Computed values

| compound | symmetry | functional | result |
|---|---|---|---|
| NiPt3Sn4 | P-3m1, No. 164 | DFT (PBEsol) | mass per unit volume 12.10 g/cm3; decomposition energy ΔEd (compound minus competing phases) -1 meV/atom; DOS at the Fermi level 0.40 per eV per atom |
| Ni6IrCu | Cmmm, No. 65 | DFT (r2SCAN) | mass per unit volume 11.28 g/cm3; decomposition energy ΔEd (compound minus competing phases) 23 meV/atom; atomisation energy per atom 4.85 eV/atom; DOS at the Fermi level 1.04 per eV per atom |
| CsBe4P3 | P4/mmm | DFT (r2SCAN) | mass per unit volume 3.18 g/cm3; decomposition energy ΔEd (compound minus competing phases) -29 meV/atom; atomisation energy per atom 3.72 eV/atom |
| SrThCu2Ge2N2 | P4mm, No. 99 | DFT (PBEsol) | mass per unit volume 8.12 g/cm3; DOS at the Fermi level 0.21 per eV per atom |